Simulation summary

AsBi (R3m, rhombohedral)
functional: r2SCAN+rVV10
shear modulus: 26 GPa
Young's modulus: 66 GPa

La2O9Pd3 (I23, cubic)
functional: r2SCAN
volume: 13.3 Å³ per atom

Cs4SeSnTe3 (Pnma, orthorhombic)
functional: an optimally tuned hybrid (PBE-based)
tuned share of exact exchange at short range: 35.9 %
spread of the Wannier function that it's tuned on: 4.92 Å²

BiScO4 (I41md)
functional: r2SCAN
bulk modulus: 162 GPa

Al8Fe3(201) surface (C2/c, monoclinic)
functional: r2SCAN
work function: 4.42 eV

BaTe3 (P-42_1m, tetragonal)
functional: HSE06
computed band gap: 1.50 eV

I-phase Cu2MoS4(001) surface
functional: r2SCAN+rVV10
surface energy: 0.17 J/m²

Mo2Te3 (C2/m, monoclinic)
functional: rev-vdW-DF2
formation energy: -0.18 eV per atom

Ge18Hf17(001) surface (P2_1, monoclinic)
functional: the study of adsorption in HSE06 (starting from r2SCAN's structures)
remark: on one of two sides that nearly tie
adsorption energy of H by HSE06: -0.22 eV
adsorption energy of H less that of N by HSE06: 0.76 eV

MnTi7O16 (Pmm2)
functional: r2SCAN
remark: the magnetic order is undecided
net magnetic moment: 0.12 μB per atom

C8HoMo15 (P1, triclinic)
functional: r2SCAN
remark: 4f levels left out
computed band gap: 0.00 eV

Na2O10Sr4 (C2/c, monoclinic)
functional: r2SCAN
density: 4.09 g/cm³
energy above competing phases: 14 meV/atom
cohesive energy: 4.22 eV/atom

Cu2NdO4(110) surface (C2/c, monoclinic)
functional: r2SCAN
remark: may be polar
surface energy: 1.48 J/m²

GeS2 (P-3)
functional: HSE06
computed band gap: 1.49 eV
measured: GeS2 (amorphous): optical gap = 3.2 eV (298 K, approximate)

V3AuC2 (P-3m1), no spin
functional: r2SCAN
density: 9.18 g/cm³
cohesive energy: 5.95 eV/atom
states at Fermi level: 0.475 per eV per atom

La16Ni7GaO24F16 (P-1)
functional: r2SCAN+U
volume: 13.5 Å³ per atom